At the r2SCAN level, Ba3(BO3)2 (R-3c) shows a field gradient Vzz (Ba) of 15.7 ×10²¹ V/m², a field gradient's asymmetry (Ba) of 0.10, a quadrupole coupling size (Ba) of 89.6 MHz, a highest NQR line (Ba) of 44.9 MHz, a field gradient Vzz (B) of 2.65 ×10²¹ V/m² and a field gradient's asymmetry (B) of 0.00.
At the r2SCAN level, Zr2CuZn (P4/mmm, no. 123) shows a field gradient Vzz (Zr) of -1.02 ×10²¹ V/m², a field gradient's asymmetry (Zr) of 0.00, a quadrupole coupling size (Zr) of 4.36 MHz, a highest NQR line (Zr) of 1.31 MHz, a field gradient Vzz (Cu) of -1.86 ×10²¹ V/m² and a field gradient's asymmetry (Cu) of 0.00.